Cs2CdSnTeSe3 [Cmm2]
functional: HSE06
formation energy from the elements: -0.90 eV/atom

Sc6Cu4AlIn [Cmmm]
functional: PET-OMat-S (machine-learned potential)
volume per atom: 18.5 Å³ per atom

Y2ZnHfO6 [C2/m]
functional: r2SCANh
computed smallest valence-to-conduction band gap at the same k-point: 5.414 eV

Ag2CoNiAl4 [P4mm], on the lattice of Ru2CoNiAl4
functional: r2SCAN
net magnetization: 0.10 Bohr magnetons per atom

Co2CrGaO6 [R3]
functional: HSE12s
computed bandgap energy: 3.84 eV

Ta4MoSSe9 [R3m], -1.2% biaxial strain in the (0001) plane
functional: BEEF-vdW
density of states within about 0.4 eV of the Fermi energy: 0.527 states/eV per atom

V2RhPt [P4/mmm]
functional: PBEsol
volume per atom: 13.5 Å³ per atom

Mo3Sn [Pm-3n], on the lattice of Cr3Sn
functional: optB86b-vdW
density of states within about 0.2 eV of the Fermi energy: 0.388 states/eV per atom

H2Pb2O3 [P-3m1]
functional: LDA
formation energy from the elements: -1.21 eV/atom

Pt3CuSi6 [R-3m]
functional: r2SCAN
density of states within about 0.2 eV of the Fermi energy: 0.198 states/eV per atom

RbBaRhF6 [F-43m]
functional: PBEsol
static dielectric constant: 12.8

CuMn2Al3 [P4/mmm]
functional: SevenNet-0 (machine-learned potential)
minimum optical phonon frequency ω_min at the Γ point (imaginary modes negative): 109.7 1/cm

Al4Te4BrClI2 [P1]
functional: r2SCAN+D3(BJ)
formation energy from the elements: -0.88 eV/atom

Mn4Fe2InGa [Pmmm]
functional: PBEsol
net magnetization: 1.55 Bohr magnetons per atom

NdBiSbO4Br [I4/mmm]
functional: MACE-MPA-0 (machine-learned potential)
formation energy from the elements: -2.11 eV/atom

C6H12N2Te4 [P-1]
functional: rMGGAC
strong optical absorption onset E_onset at 10 μm⁻¹: 2.134 eV
reflectance at 589 nm: 22.14 %
index of refraction at 589 nm: 2.696
589 nm extinction coefficient: 0.436
index of refraction at 193 nm: 1.887
193 nm extinction coefficient: 1.329

CsCl-type HfRu, +3% uniaxial strain along [111], other dimensions held
functional: r2SCAN
minimum optical phonon frequency ω_min at the Γ point (imaginary modes negative): 150.4 1/cm

W2CoPt2Si4 [P3m1]
functional: PBEsol
formation energy from the elements: -0.05 eV/atom

Ba3NiO4 [R-3c], +1% biaxial strain in the (0001) plane
functional: HSE06
largest on-site spin moment: 1.480 Bohr magnetons

CoFe6 [R-3m], on the lattice of CoCu6
functional: PBEsol
nearest-neighbor distance averaged over all atoms: 2.484 Å
average nearest-neighbor distance at the 12-coordinate Fe site: 2.516 Å

CuAu-ordered Ga2PAs, -1% biaxial strain in the (001) plane
functional: PBEsol
remark: doubtful
mean long-wavelength refractive index: 3.474

tetragonal VIr
functional: PBEsol
compression modulus: 302 GPa

MoNi7 [P-6m2], +0.5% biaxial strain in the (0001) plane
functional: PBEsol
volume per atom: 11.0 Å³ per atom

Cs2ScAlF4Cl4 [I4/mmm]
functional: DSH
computed smallest valence-to-conduction band gap at the same k-point: 8.712 eV

Ta2Ru2SiGe [Pm]
functional: PBEsol
formation energy from the elements: -0.28 eV/atom

Ba3NiRu2Ir3As6 [F222], -1.2% biaxial strain in the (100) plane
functional: PBEsol
computed bandgap energy: 0.00 eV

VFeCoGa [F-43m], +1.6% uniaxial strain along [001], other dimensions held
functional: PBEsol
nearest-neighbor distance averaged over all atoms: 2.466 Å
shortest V–X distance (X in the first shell): 2.466 Å
longest V bond length in the first coordination shell: 2.466 Å

RuCo3NiAg3 [P1], P1 order with 43% unlike pairs
functional: HSE06
computed bandgap energy: 0.00 eV

CaLa2GeO6 [R-3]
functional: HSE06
volume per atom: 13.1 Å³ per atom

IrAu3 [Pm-3m]
functional: r2SCAN
compression modulus: 196 GPa

P2S3 [P2_1/c]
functional: r2SCAN
remark: doubtful: it includes the strain energy of another functional's geometry
formation energy from the elements: -0.20 eV/atom
measured: P2S3 (phase not stated): formation enthalpy -80 kJ/mol

TiNi3 [R-3m]
functional: revTPSS
remark: doubtful: it includes the strain energy of another functional's geometry
formation energy from the elements: -0.49 eV/atom
measured: TiNi3 (P63/mmc): formation enthalpy -140.16 kJ/mol (298 K)